Computed values

1. amorphous SiO2 with 4.1 OH per nm², carrying the product of O-H* + Mo(PhEt)2 → O-Mo(PhEt)(PhEt·H)*, reaction Mo(PhEt)(PhEt·H)* + H2 → MoH(PhEt)* + PhEt·H2, surface cell area 1.45 nm²: HSE06-D3(BJ)//r2SCAN+rVV10 (remark: not checked against measurements; a lower path may exist; one patch of a glass that a learned potential made; the precursor's own reaction is doubtful; the slab has a lower form) Ea from the adsorbed state 0.89 eV, apparent barrier (transition state vs. separated reactants) 0.79 eV
2. Si(100)-(2×1) slab fully F-capped at the dimers, one F per dimer atom, etch step (*Si)SiF3 + *Si-F → *Si + *Si + SiF4(g) (SiF4 leaving, with a neighbour's F; once the site has reacted with 2 F2), 1.18 nm² supercell: rev-vdW-DF2//r2SCAN+rVV10 (remark: r2SCAN+rVV10 missed its lab check on barriers) forward activation energy 1.33 eV, energy barrier of the back reaction from the adsorbed products 1.05 eV